Simulation summary

With PBEsol on HSE06 geometries, we obtain for the complex formed by Mn incorporated on the Ga sublattice and O incorporated on the N sublattice in wurtzite gallium(III) nitride [P6_3mc] (charge 0, spin 5/2, about Cs symmetry, nucleus: Ga with 4 N at 1.91 to 1.97 Å, 3.19 Å from the atom with the most spin, mean of 2 alike) an e²qQ/h for ⁶⁹Ga of -7.59 MHz and a spin density integrated over the atom's Voronoi cell of 0.011 electrons.
With rev-vdW-DF2//r²SCAN+rVV10, we obtain for aniline adsorbed on fluorinated bixbyite In2O3(111), with 10.1 F per nm² (coverage 0.56 per nm², intact) (remark: not checked against measurements; one of several forms of this termination; a bond of the surface opens) an adsorption energy, defined as E(adsorbate/surface) − E(surface) − E(free adsorbate) of -1.54 eV.
With HISS, we obtain for a Si dangling bond (backed by three N) after F addition, near the interface of Si3N4 on the polar faces of GaN (1.0 Å into amorphous Si3N4 from interface 2 (N face, (000-1), of GaN)) (remark: one site in one model; the glass itself may hold the carrier; a lower structure may be missing; involves a charge at which the stack's own anions bond to each other; the carrier is trapped on other atoms nearby; the same calculation in HSE06 missed its lab check) a (+2/+1) charge transition level above the VBM of GaN of 0.54 eV.
Calculations on stepped Ru(10-15) with one Ru atom at a depth of 3.9 Å replaced by Mn with rev-vdW-DF2 (remark: this method missed its lab check on pure metals) yield a substitutional formation energy referenced to a free Mn atom and solid Ru of -3.90 eV.
Calculations on interstitial O near the interface of SiO2 on the polar faces of GaN (0.1 Å into the GaN from interface 1, the Ga face, (0001), of GaN against SiO2, bonded to 2 Si at charge 0, bonded to 2 Ga at charge -2) with TASK (remark: one site in one model; the same calculation in HSE06 missed its lab check) yield a (-1/-2) charge transition level above the VBM of GaN of 1.58 eV.
With DFT-HSE06, we obtain for the complex formed by Ta incorporated on the Zr sublattice and Y incorporated on the Zr sublattice in m-zirconium dioxide (charge +1, spin 1/2, about C1 symmetry, nucleus: Ta with 7 O at 1.91 to 2.23 Å, part of the defect, 3.71 Å from the atom with the most spin) (remark: transition-metal guests' couplings missed their lab check; the PAW potential made test molecules' isotropic parts too large; the isotropic part lacks core polarization; in a test radical the isotropic part was over 25% off the all-electron value) an isotropic hyperfine coupling constant of ¹⁸¹Ta of -3.02 MHz.
Calculations on cubic AlAs (aluminum arsenide) [F-43m] (under (110)[1-10] shear, all other stress components relaxed) with DFT-PBEsol (remark: the same calculation in r2SCAN missed its lab check; another distortion may set in much earlier) yield an ideal shear strength (ISS) taken as the first peak in true stress of 5.50 GPa.
Calculations on an O atom (bonded to 2 In and 2 Ga at 1.91 to 2.41 Å) in In-Ga-O in the amorphous phase (In:Ga at. ratio 1:5) (melt-quench model no. 4, without defects) with LAK on r²SCAN geometries (remark: such values missed their lab check; a learned potential made the glass; the sign means little, as η is near 1) yield an oxygen-17 quadrupolar coupling C_Q of -1.84 MHz.